DFT results

1. Mg2CrFeAl2O8 in Imm2: optB88-vdW (remark: not the ground state; doubtful: it includes the strain energy of another functional's geometry) energy of mixing ΔE_mix (reference states: MgFeAlO4 and MgCrAlO4, both in space group Imma) -1.026 meV atom⁻¹
2. MnHfAs2O8 in I-4m2, tetragonal: r²SCAN (remark: not the ground state) unit-cell edge length a 6.751 Å, c-axis lattice parameter 6.133 Å
3. SnGeSe2 in P21/m, sheet, 2 layers: optB86b-vdW theoretical electronic band gap 1.03 eV
4. SrRh2Zn2 in Fmmm, In substituting for Zn (5-fold site), 1 in 12: HSE substitutional energy -0.34 eV
5. HfSn2GeO8 in P-4m2, tetragonal, S substituting for O (next to 1 Hf and 2 Sn), substituted fraction x = 1/16: HSE theoretical widest gap in the density of states around E_F 2.704 eV, theoretical energy gap between occupied and unoccupied states 2.704 eV
6. ScInCS in P2/m, monoclinic: r²SCAN atomic volume 16.1 Å³/atom
7. RbScTl2I6 in R3, neutral Rb-on-Tl antisite (site 1 of 2), 30-atom cell, from the pure elements: HSE (remark: doubtful: it includes the strain energy of another functional's geometry) formation energy -1.77 eV
8. Sn2PSe2 in C2/m, monoclinic: rev-vdW-DF2 atomic volume 24.5 Å³/atom
9. La4Pd2Ag5 in P2/m, monoclinic, (001) surface, film thickness 8.9 Å: r²SCAN density of states within about 0.2 eV of the Fermi energy 0.745 states/eV per atom
10. 4H-zinc(II) sulfide, Pt substituting for Zn (site 1 of 2), substituted fraction x = 1/16: GGA-PBEsol (remark: doubtful) net magnetic moment of the simulation cell (spin only) 0.200 Bohr magnetons, largest atomic spin magnetic moment 0.071 Bohr magnetons
11. ordered Cd0.5Hg0.5S in Pna21, orthorhombic, (100) surface, film thickness 10.8 Å: r²SCAN surface energy per unit area 0.31 J m-2
12. HT-TiPtGe: r2SCAN+SOC (remark: doubtful: it includes the strain energy of another functional's geometry) formation enthalpy -0.83 eV atom⁻¹
13. YScPd2Ga2 in P-3m1, trigonal, (11-20) surface, film thickness 6.6 Å: HSE WF 3.89 eV
14. PdAu3Ag5Sn3 in P3m1, neutral Ag vacancy (site 3 of 5), 48-atom cell, from the pure elements: SevenNet-l3i5 (machine-learned potential) formation energy 1.05 eV
15. Zr4NbAu3 in P4/mmm, tetragonal, Sc substituting for Nb, substituted fraction x = 1/4: GGA-PBEsol substitutional energy 0.34 eV
16. VW2CN2 in P-6m2: AM05 density of states within about 0.4 eV of the Fermi energy 0.352 states/eV per atom
17. Be2ZnCd2SSe4 in Cm, monoclinic: HSE atomic volume 21.9 Å³/atom
18. LaY2Ga6 in P-31m, trigonal, Al substituting for Ga, substituted fraction x = 1/18: GGA-PBEsol substitutional energy 0.38 eV
19. ordered Bi3Te1.5S2.5 in Cm, monoclinic: r2SCAN+rVV10 density of states within about 0.4 eV of the Fermi energy 0.242 states/eV per atom
20. Ti2FePtSb2 in I-42d, tetragonal, (110) surface, film thickness 8.5 Å: LDA+U electron affinity χ 4.41 eV
21. zirconium(IV) telluride (ZrTe2) in C2/m, monoclinic, Bi substituting for Te, substituted fraction x = 1/24: LDA density of states within about 0.4 eV of the Fermi energy 0.368 states/eV per atom
22. AgBC4N4 in P-43m, Ni substituting for N, 1 in 16: HLE17 net magnetic moment of the simulation cell (spin only) 0.998 Bohr magnetons, largest atomic spin magnetic moment 0.677 Bohr magnetons
23. Hf2ZrN4 in Cmcm, neutral Hf-on-Zr antisite, 42-atom cell, from the pure elements: MACE-MPA-0+D3(BJ) (machine-learned potential) formation energy -0.27 eV
24. Hf2TiSiGe in Cm: rev-vdW-DF2 (remark: doubtful: it includes the strain energy of another functional's geometry) formation enthalpy -0.62 eV atom⁻¹
25. polonium (Po) in R-3m, rhombohedral, neutral Ar in an interstitial position, relative to the pure elements, supercell of 32 atoms: r²SCAN (remark: doubtful: it includes the strain energy of another functional's geometry) formation energy 3.11 eV
26. AgBiSnS4 in Imma, orthorhombic, Al substituting for Sn, substituted fraction x = 1/4: r²SCAN unit-cell edge length a 7.660 Å, lattice parameter b 7.849 Å, c-axis lattice parameter 11.14 Å, mean dopant–neighbour distance over the 6 closest atoms 2.475 Å, ΔV_atom/V_atom -2.892 %
27. CrPd3Cu3, (0001) film, about 11 Å thick (on the ordered crystal's own axes): GGA-PBEsol (remark: not the ground state) unit-cell edge length a 6.952 Å, average distance from each atom to its closest neighbor 2.546 Å, thickness t measured between outermost atomic centres 8.799 Å
28. L12 NbRu3 in Pm-3m, Pd substituting for Nb, 1 in 8: GGA-PBEsol (remark: doubtful) substitutional energy 1.80 eV
29. Ti2Sn3SSe9 in Cm, monoclinic, isolated sheet, 2L: rVV10 density of states within about 0.2 eV of the Fermi energy 0.245 states/eV per atom
30. ilmenite-type CuVO3 in R-3, rhombohedral, Bi substituting for vanadium, substituted fraction x = 1/8: GGA-PBEsol net magnetic moment of the simulation cell (spin only) 2 Bohr magnetons, largest atomic spin magnetic moment 0.260 Bohr magnetons
31. Cr2TiNbN4 in P1, triclinic, S substituting for N (site 5 of 8), substituted fraction x = 1/16: r²SCAN (remark: doubtful: it includes the strain energy of another functional's geometry) substitutional energy 2.99 eV
32. Cu2SiSeTe2 in Cmc21, orthorhombic, (100) surface, film thickness 12.2 Å: GGA-PBEsol theoretical E_g (direct) 0.731 eV